## Cs4BiSbO5 [Cm]
optB88-vdW results
remark: doubtful: the cell and its end members may not have kept one structure
mixing energy relative to Cs4Sb2O5 and Cs4Bi2O5 in the Cm structure: -2.579 meV/atom